According to B3LYP-D4/C-PCM with no outer waters, [MoO$_2$(H$_2$O)$_4$]2+ in water (distorted octahedral, S = 0) has a Mo–O(oxido) bond length of 1.677 Å, a shortest bond distance between molybdenum and an aqua ligand of 2.088 Å and a d$_{max}$(Mo–OH2) of 2.230 Å.